Simulation summary

compound & symmetry & system & theory & remark & result \\
\hline
HfF4(-111) & - & reaction HfCl2* + F* + SiCl4(g) → HfCl3* + SiFCl3(g) at a top Hf atom (originally bonded to 6 F), 1.78 nm² cell & r2SCAN+rVV10 & not checked against measurements; a state may be metastable & reaction energy of the ligand's uptake -0.01 eV \\
a shorted capacitor of wurtzite Al0.67Sc0.33N (0001) between Pd(001) electrodes & - & 8 cation planes thick, ordered alloy with zigzag chains of the rarer cation, fcc Pd strained to fit the film, abrupt single-domain model & RPBE on r2SCAN+rVV10 geometries & the same calculation in r2SCAN+rVV10 missed its lab check; the electrode is strained by up to 6.7%; an electrode reconstructed; includes any change in the interface's bonding & change in the electron barrier on polarization switching (pointing away from the electrode minus toward it) 0.51 eV \\
H₃O⁺-promoted hydrolysis of the Si–F bond of Si(OH)₃-F in aqueous acid & - & 6 further explicit waters, etchant at 1 mol/L, an alternative to the lowest path found, associative path & ωB97M-V/C-PCM//B3LYP-D4 & this method missed its lab check; probably too high, as the hydronium must stay beside the bond & Gibbs energy barrier at 25 °C (largest rise from the reactants or any minimum reached first) 96.7 kJ/mol \\
an N vacancy with added H near the interface of HfO2 on GaN(0001) & - & 1.5 Å into the GaN from interface 1, the Ga face, (0001), of GaN against HfO2 & HISS & one site in one model; the defect moves or rebonds away from this site; includes a wider rearrangement of the stack; not checked against measurements & binding energy (positive if bound) relative to a free H atom (charge +1 before and after) 0.46 eV \\
monoclinic ZrO2 & P21/c & Rh on Zr's site, charge +2, spin 3/2, about C1 symmetry, nucleus: O with 1 Rh at 1.91 Å and 2 Zr at 2.11 to 2.19 Å, 1.91 Å from the atom with the most spin, mean of 2 alike & r2SCAN on HSE06 geometries & a lower, rearranged state exists & quadrupole coupling eQVzz/h of ¹⁷O -5.97 MHz; net spin on the atom (in its Voronoi cell) 0.120 electrons \\
HfO2 & Pca21 & C on O's site, on the O site with 4 Hf neighbours at a mean 2.18 Å, net spin 0 μB at charge +4 and 1 μB at charge +3, in a metastable form at charge +3 & HSE06 + one-dimensional multiphonon theory & it has rearranged away from the named sites; from an extrapolated curve; near or past the s-wave limit, so it only shows fast capture; such values missed their lab check badly, and real capture can be far faster & direct multiphonon capture cross-section at 300 K (electron capture at charge +4) 3.2e-13 cm²; direct multiphonon capture cross-section at 150 K (electron capture at charge +4) 4.5e-13 cm²; direct multiphonon capture cross-section at 450 K (electron capture at charge +4) 2.6e-13 cm²; direct multiphonon capture coefficient at 300 K (electron capture at charge +4) 2.7e-06 cm³/s; activation energy of the capture cross-section near 300 K (electron capture at charge +4) -0.01 eV \\
clean bixbyite In₂O₃(111) surface & - & C atom (bonded to H, O and 2 C) of intact adsorbed iPrOH, coverage 0.56 per nm² & r2SCAN+rVV10 & - & bond length C-H 1.10 Å; bond length C-O 1.45 Å; shortest bond length C-C 1.51 Å; longest bond length C-C 1.52 Å; height above the adsorbate-free surface's top heavy atom 2.2 Å \\
OH-terminated α-cristobalite SiO₂(101) with 4.9 single Si-OH groups per nm² & - & band of the Si-O stretch of OH bonded to Si and Zr (one mode per cell) at the reacting site before the step Zr-O-H* + Hf(NMe2)4 → Zr-O-Hf(NMe2)3* + HNMe2 (earlier: ZrCl4 binds at O-H and loses Cl as HCl, then H2O replaces the grafted group's Cl with OH, releasing HCl (three times)), 1.6 nm² cell & rev-vdW-DF2 & not checked against measurements & infrared intensity (per cell, field normal to the surface) 29 km/mol \\
a 5-atom Cu cluster on bare monoclinic WO3(001) & - & lowest form found, unreacted with the surface & r2SCAN+rVV10 & this method missed its lab check & binding energy per atom against isolated adatoms (positive if bound) -0.40 eV; energy to detach one atom as an isolated adatom -0.63 eV; energy per atom relative to the bulk metal 1.04 eV; binding energy per atom against free atoms (positive if bound) 3.10 eV; energy to split into adsorbed clusters of 3 and 2 atoms -0.15 eV \\
amorphous InGaZnO_x (In/Ga/Zn molar ratio 1/1/2) & - & O atom (bonded to 1 In, 1 Ga and 1 Zn; 2.75 Å from the defect) at an O vacancy holding one H (charge +1; as H on metal; the missing O was bonded to 2 Ga and 1 Zn; nearest metals Ga at 1.8 Å, Zn at 2.2 Å, Ga at 2.9 Å, Zn at 3.1 Å and Zn at 3.2 Å) & HSE06 on r2SCAN geometries & such values missed their lab check; a learned potential made the glass; includes a lasting rearrangement of the glass & quadrupole coupling C_Q of ¹⁷O 6.22 MHz \\
boron substituting for silicon with added hydrogen close to the interface between HfO₂ and Si(001) & - & 3.1 Å into the Si from interface 1, the upper (001) face of Si against HfO2 & DFT-HSE06 & one site in one model & net spin moment (charge state -1) 1 μB; largest Hirshfeld spin of one atom, on Si (charge state -1) 0.22 μB \\
amorphous In-Zn mixed oxide with a molar In-to-Zn ratio of 1:3 & - & O atom (bonded to 2 In and 3 Zn; to 1 In and 3 Zn without the defect; 3.81 Å from the defect) at interstitial H (charge -1; as a hydroxyl; nearest metals In at 2.6 Å, Zn at 2.7 Å, In at 2.7 Å, Zn at 2.9 Å and Zn at 2.9 Å) & DFT-r2SCAN & such values missed their lab check; a learned potential made the glass; it may ionize in a larger cell; metals trap two of the electrons, and in HSE06 such forms are almost never as stable as charge +1; includes a lasting rearrangement of the glass & quadrupole coupling C_Q of ¹⁷O -2.87 MHz; field-gradient asymmetry η 0.65 \\